- α-CdP2: DFT (PBEsol) G_H 29.59 GPa, Hill-averaged Young's modulus 76.85 GPa, Poisson's ratio (Voigt–Reuss–Hill average) 0.298, polycrystalline P-wave velocity 4.940 km/s, transverse wave speed c_T in a polycrystalline solid 2.648 km/s
- AlB2N2P (space group I-4m2): PET-OMAD-S+D3(BJ) (machine-learned potential) G_H 162.0 GPa, Hill-averaged Young's modulus 386.6 GPa, C11 435.3 GPa, C12 39.10 GPa, C13 136.8 GPa, C33 400.9 GPa
- Ni3PtAl8 (space group Pm-3m): PBEsol+DMFT calculated energy gap 0.00 eV
- Ca2Cu3 (space group P-3m1): hybrid DFT (HSE06) electronic DOS in a window of about ±0.2 eV centered on the Fermi energy 0.423 states/eV per atom